DFT results

Calculations on Cd3 Y1 (Fm-3m) (at 3 GPa) with LDA (VWN) yield a density of states within about 0.2 eV of the Fermi energy of 0.325 states/eV per atom and a Fermi velocity averaged over the Fermi surface of 8.326 10⁵ m/s. With DFT-PBE, we obtain for Cr3Si-type Nb3Sb (-3.6% biaxial strain in the (001) plane) (remark: doubtful) a density of states within about 0.2 eV of the Fermi energy of 0.485 states/eV per atom. Calculations on Ni1 Si4 Ti3 (Pmm2) (at 8 GPa) with DFT (r2SCAN) yield a density of states within about 0.2 eV of the Fermi energy of 0.512 states/eV per atom. With SCAN, we obtain for B2 IrAl (remark: doubtful) a density of states within about 0.2 eV of the Fermi energy of 0.181 states/eV per atom. Calculations on Cu1 Ir1 Ni1 Ru1 (Pmm2) (-0.5% uniaxial strain along [100]) with DFT-PBE yield a density of states within about 0.2 eV of the Fermi energy of 1.015 states/eV per atom, a Fermi velocity averaged over the Fermi surface of 3.000 10⁵ m/s and a strain-induced change in total energy of 0.441 meV per atom. With DFT-PBE, we obtain for Fe3 Mn1 (C2/m) (+1% biaxial strain in the (001) plane) (remark: doubtful) a density of states within about 0.2 eV of the Fermi energy of 1.358 states/eV per atom, a Fermi velocity averaged over the Fermi surface of 2.423 10⁵ m/s, an electron spin polarization in an energy window around E_F of 9.69 %, a maximum local spin moment of 1.978 μB, a strain-induced change in total energy of 2.071 meV per atom and an average of the two in-plane principal stresses (tension taken as positive) of 2.855 GPa. Calculations on Fe5 Ni2 Pt3 (P4/mmm) (at 10 GPa) with TPSS yield a density of states within about 0.2 eV of the Fermi energy of 0.610 states/eV per atom, an electron spin polarization in an energy window around E_F of -47.62 % and a maximum local spin moment of 2.889 μB. With DFT (r2SCAN), we obtain for As1 Br1 Ni2 (P-6m2) a density of states within about 0.2 eV of the Fermi energy of 0.799 states/eV per atom and a Fermi velocity averaged over the Fermi surface of 2.887 10⁵ m/s.